When a neutral In vacancy (site 3 of 4) in In4AlPSb4 [Cm] (30-atom cell) is calculated with r²SCAN, the average outward relaxation of the first-neighbor shell around the defect is -0.441 angstrom and the maximum host-atom displacement is 0.553 angstrom. We ran r²SCAN on V_Si[0] in BaCuSi [P4/nmm] (24-atom supercell) and found that its average outward relaxation of the first-neighbor shell around the defect is 0.405 angstrom and its maximum host-atom displacement is 0.407 angstrom. We ran r²SCAN on V_C[0] (site 1 of 2) in TiTaC [R3m] (24-atom supercell) and found that its average outward relaxation of the first-neighbor shell around the defect is 0.027 angstrom and its maximum host-atom displacement is 0.086 angstrom. When Vac_C[0] (site 3 of 4) in Ta7VC8 [P-1] (32-atom supercell) is calculated with r²SCAN, the average outward relaxation of the first-neighbor shell around the defect is 0.054 angstrom and the maximum host-atom displacement is 0.136 angstrom. When V_Al[0] in In3AlN2P2 [Amm2] (32-atom supercell) is calculated with r²SCAN (remark: doubtful: the result may have an error that comes from the set-up or the analysis), the average outward relaxation of the first-neighbor shell around the defect is 0.710 angstrom. When V_S[0] (4-fold site) in U2PdS4 [Fdd2] (28-atom supercell) is calculated with GGA-PBEsol, the average outward relaxation of the first-neighbor shell around the defect is 0.092 angstrom and the maximum host-atom displacement is 0.137 angstrom. We ran r²SCAN on Zr_Sc[0] in ScZr2Fe [P4mm] (32-atom supercell) and found that its average outward relaxation of the first-neighbor shell around the defect is -0.015 angstrom and its maximum host-atom displacement is 0.044 angstrom. We ran r²SCAN on Sn_S[0] (site 3 of 3) in Pb4SnS3Se2 [Imm2] (30-atom supercell) and found that its average outward relaxation of the first-neighbor shell around the defect is 0.057 angstrom and its maximum host-atom displacement is 0.158 angstrom. We ran r²SCAN on Ca_In[0] (6-fold site) in CaPd6In6 [C2/m] (26-atom supercell) and found that its average outward relaxation of the first-neighbor shell around the defect is 0.067 angstrom and its maximum host-atom displacement is 0.147 angstrom. We ran r²SCAN on Nb_Au[0] in Nb5Au2 [I4/mmm] (35-atom supercell) and found that its average outward relaxation of the first-neighbor shell around the defect is -0.004 angstrom and its maximum host-atom displacement is 0.069 angstrom. We ran r²SCAN on a neutral Mo vacancy (site 1 of 5) in WMo11 [Immm] (24-atom cell) and found that its average outward relaxation of the first-neighbor shell around the defect is -0.015 angstrom and its maximum host-atom displacement is 0.020 angstrom. When Ni_Nb[0] in Nb2NiSi2 [Immm] (35-atom supercell) is calculated with r²SCAN, the average outward relaxation of the first-neighbor shell around the defect is -0.013 angstrom and the maximum host-atom displacement is 0.122 angstrom.